First-principles data

reaction Ir(MeCp)(chd)* + O* → Ir(cyclo[C(CH2)CHCHCHCH])(chd)* + OH* on Ir(211) precovered with 7.7 O per nm², 1.82 nm² cell, chd: 1,3-cyclohexadiene
functional: RPBE//rev-vdW-DF2
remark: an adsorbate's ring lies on the surface, and has nearly left its metal; an adsorbed state may be short-lived; the barrier may be too low, as DFT didn't follow the whole path
energy barrier measured from the isolated adsorbed reactants: 0.94 eV

ZrSiO4 [I41/amd], Ca on Si's site
functional: DD-RSH-CAM
remark: the carriers may be the host's own; a charge may not be stable
transition level (4+/3+) above E$_v$: 1.28 eV
transition level (4+/3+) below E$_c$: 6.72 eV

Cl-transfer step from adsorbed BHCl$_2$ to the Rh(100) surface, BHCl$_2$* → BHCl* + Cl*
functional: optB88-vdW//rev-vdW-DF2
remark: the same calculation in rev-vdW-DF2 missed its lab check; further bonds break past the saddle
barrier height from the adsorbed reactant to the transition state: 0.00 eV
transition-state level on the energy profile, with the gas-phase reactant as zero: -1.86 eV

a-Ga-Zn-O (cation ratio Ga:Zn = 2:1), Ga atom (bonded to 4 O; 3.39 Å from the defect) at an O vacancy (charge +2; the missing O was bonded to 2 Ga and 1 Zn; nearest metals Ga at 2.0 Å, Ga at 2.3 Å, Zn at 2.5 Å, Ga at 3.1 Å and Ga at 3.4 Å)
functional: r2SCAN meta-GGA
remark: such values missed their lab check; a learned potential made the glass; includes a lasting rearrangement of the glass
C_Q (e²qQ/h) of ⁷¹Ga: -16.9 MHz
asymmetry parameter of the nuclear quadrupole interaction: 0.54